First-principles data

When the exit-channel complex of the protolysis Ir(CH3O)2F4(g) + CH3OH(g) → Ir(CH3O)3F3(g) + HF(g) (S = 3/2) is calculated with ωB97X-D3(BJ), the Ir-F distance (bond that the reaction breaks) is 3.70 Å, the Ir-F Mayer bond order (bond that the reaction breaks) is 0.03, the H-O distance (bond that the reaction breaks) is 2.88 Å, the H-O Mayer bond order (bond that the reaction breaks) is 0.00, the Ir-O distance (bond that the reaction forms) is 1.87 Å and the Ir-O Mayer bond order (bond that the reaction forms) is 1.07.

When the saddle point for the gas-phase IrF5I + HI → IrF4I2 + HF protonolysis reaction (quartet path, step 2 of 2) is calculated with ωB97X-D3(BJ), the Ir-F distance (bond that the reaction breaks) is 2.66 Å, the Ir-F Mayer bond order (bond that the reaction breaks) is 0.14, the H-I distance (bond that the reaction breaks) is 4.19 Å, the H-I Mayer bond order (bond that the reaction breaks) is 0.00, the Ir-I distance (bond that the reaction forms) is 3.55 Å and the Ir-I Mayer bond order (bond that the reaction forms) is 0.12.

We ran ωB97X-D3(BJ) on the TS for the homogeneous vapor-phase exchange of ligands that converts IrF6 and Ga(CH3)3 into Ir(CH3)F5 and Ga(CH3)2F (quartet path, step 2 of 2) and found that its Ir-F distance (bond that the reaction breaks) is 2.36 Å, its Ir-F Mayer bond order (bond that the reaction breaks) is 0.22, its Ga-C distance (bond that the reaction breaks) is 4.25 Å, its Ga-C Mayer bond order (bond that the reaction breaks) is 0.00, its Ir-C distance (bond that the reaction forms) is 2.69 Å and its Ir-C Mayer bond order (bond that the reaction forms) is 0.43.